DFT results

the hafnium titanium palladium antimonide Hf2TiPd4Sb4 (No. 121) was studied in r²SCAN, where its dimensionless Fröhlich coupling strength for electrons equals 0.221, its conduction-band polaron binding energy equals 5.6 meV, its electron polaron mass equals 1.1 m_0, its hole polaron coupling constant (Froehlich alpha) equals 0.160, its E_bind of the hole polaron equals 4.0 meV and its polaron-renormalised hole mass equals 0.57 m_0.